Task: estimate the HSE06 result for monoclinic ordered Sn0.1Si0.4Ge0.5 (space group Cm).
Answer: computed band gap 0.94 eV

Task: estimate the PET-OMAD-S (machine-learned potential) result for hexagonal beryllium (space group P6_3/mmc) (at 12 gigapascals) (remark: without LO-TO splitting).
Answer: top optical phonon 786 cm-1